Computed values

DFT (PBEsol) predicts that a film with its surfaces parallel to the (001) planes of CoPtNi (~13 Å thick ({0001} of the parent hexagonal lattice), outermost Pt replaced by Al) has an electronic density of states near the Fermi level (within about 0.2 eV) of 1.162 states/eV per atom, a spin polarization around the Fermi energy of -55.79 % and a maximum spin magnetic moment on a single atom of 1.726 μB.

DFT (PBE) predicts that the (010) surface plane of W6C5 [C2/m] (13.7 Å slab) has an electronic density of states near the Fermi level (within about 0.2 eV) of 0.448 states/eV per atom.

DFT (PBEsol) gives the (100) surface plane of Ti2Ni2In [P4_2/mnm] (6.8 Å slab) an electronic density of states near the Fermi level (within about 0.2 eV) of 1.103 states/eV per atom.

DFT (LDA) gives the (10-10) surface plane of Mg5Au [R32] (9.3 Å slab) (remark: doubtful) an electronic density of states near the Fermi level (within about 0.2 eV) of 0.394 states/eV per atom.

PW91 predicts that the (11-20) surface plane of AgAl [R-3m] (7.4 Å slab) has an electronic density of states near the Fermi level (within about 0.2 eV) of 0.342 states/eV per atom.

DFT (PBEsol) predicts that the (110) surface plane of rock-salt TiC [Fm-3m] (7.6 Å slab) has an electronic density of states near the Fermi level (within about 0.2 eV) of 0.427 states/eV per atom.

r2SCAN+rVV10 predicts that the (11-20) surface of YAuGe [P63mc] (8.8 Å film) (remark: doubtful) has an electronic density of states near the Fermi level (within about 0.2 eV) of 0.240 states/eV per atom.

DFT (LDA) gives the (100) surface plane of VCoCu [I4mm] (7.5 Å slab) an electronic density of states near the Fermi level (within about 0.2 eV) of 1.280 states/eV per atom, a spin polarization around the Fermi energy of -2.79 % and a maximum spin magnetic moment on a single atom of 1.195 μB.

DFT (PBE) predicts that TaNbAsP [Imm2] has an electronic density of states near the Fermi level (within about 0.2 eV) of 0.150 states/eV per atom and a ⟨vF⟩ of 3.314 10⁵ m/s.

AM05 predicts that KFe2As2 [I4/mmm] has an electronic density of states near the Fermi level (within about 0.2 eV) of 0.867 states/eV per atom, a spin polarization around the Fermi energy of -66.30 % and a maximum spin magnetic moment on a single atom of 0.819 μB.

vdW-DF2 predicts that the (100) surface plane of umangite (Cu3Se2) (9.4 Å slab) has an electronic density of states near the Fermi level (within about 0.2 eV) of 0.681 states/eV per atom.

DFT (PBE) gives β-brass (CuZn) an electronic density of states near the Fermi level (within about 0.2 eV) of 0.252 states/eV per atom and a ⟨vF⟩ of 12.84 10⁵ m/s.

revPBE predicts that hcp Cu [P63/mmc] has an electronic density of states near the Fermi level (within about 0.2 eV) of 0.339 states/eV per atom and a ⟨vF⟩ of 9.503 10⁵ m/s.

DFT (PBEsol) predicts that a film with its surfaces parallel to the (100) planes of TaW (ca. 8 Å thick) has an electronic density of states near the Fermi level (within about 0.2 eV) of 0.987 states/eV per atom.

DFT (PBE) predicts that the (11-20) surface of Ge2SbAuTe5 [P3m1] (8.5 Å film) has an electronic density of states near the Fermi level (within about 0.2 eV) of 0.420 states/eV per atom.

r2SCAN+SOC predicts that ThTl3 [Pm-3m] (remark: doubtful) has an electronic density of states near the Fermi level (within about 0.2 eV) of 0.731 states/eV per atom and a ⟨vF⟩ of 4.640 10⁵ m/s.

DFT (PBEsol) predicts that MgPt2Al [P2_1] has an electronic density of states near the Fermi level (within about 0.2 eV) of 0.409 states/eV per atom.

r2SCAN+SOC predicts that the (10-11) surface plane of PdIr [R-3m] (4.7 Å slab) has an electronic density of states near the Fermi level (within about 0.2 eV) of 1.316 states/eV per atom.

DFT (PBE) gives rock-salt LaSe [Fm-3m] an electronic density of states near the Fermi level (within about 0.2 eV) of 0.642 states/eV per atom and a ⟨vF⟩ of 6.414 10⁵ m/s.

LDA (VWN) gives the (001) surface plane of MnS [Fm-3m] (7.4 Å slab) (remark: not the ground state) an electronic density of states near the Fermi level (within about 0.2 eV) of 0.576 states/eV per atom, a spin polarization around the Fermi energy of 7.21 % and a maximum spin magnetic moment on a single atom of 3.972 μB.

DFT (PBEsol) gives a (10-10) film of Ti2Ga (about 8 Å thick, with Ag for the outermost Ga) an electronic density of states near the Fermi level (within about 0.2 eV) of 1.452 states/eV per atom.

DFT (PBEsol) gives the (001) surface plane of TiGeSi [C2/c] (10.8 Å slab) an electronic density of states near the Fermi level (within about 0.2 eV) of 0.657 states/eV per atom.

DFT (PBEsol) predicts that Ni3Sn [Pmmn] (remark: doubtful) has an electronic density of states near the Fermi level (within about 0.2 eV) of 0.629 states/eV per atom.

MS2 gives a film with its surfaces parallel to the (111) planes of Pd (≈11 Å thick, Pd → Au substitution at the outermost Pd sites) an electronic density of states near the Fermi level (within about 0.2 eV) of 1.107 states/eV per atom.